According to r2SCAN+U, CuFeCm2O6 (P21/c, No. 14) has a μ_Cu of -0.90 Bohr magnetons and a μ_Fe of 3.79 Bohr magnetons. According to r2SCAN meta-GGA, Sr3Mg2P4 (C2/m, No. 12) has a B/G of 1.48, a longitudinal wave velocity of 5.54 km s⁻¹, a shear wave velocity of 3.30 km s⁻¹, an average sound speed v_avg of 3.65 km s⁻¹, a θ_Debye of 374 K and a minimum phonon thermal conductivity of 0.80 W/m·K. At the r2SCAN meta-GGA level, RbCu2VS4 (Ama2, No. 40) shows a Rb 4p PDOS per atom integrated over occupied states of 6.0, a band center ε_4p − E_VBM of occupied Rb states of -10.91 eV, a Cu 3d PDOS per atom integrated over occupied states of 9.6, a band center ε_3d − E_VBM of occupied Cu states of -2.41 eV, a V 3d PDOS per atom integrated over occupied states of 3.9 and a band center ε_3d − E_VBM of occupied V states of -2.96 eV. According to r2SCAN meta-GGA, Cu6ScO8 (Fm-3m, No. 225) has an interband part of Im ε(ω) at a photon energy of 3 eV of 4.7 and an interband part of Im ε(ω) at a photon energy of 5 eV of 2.8.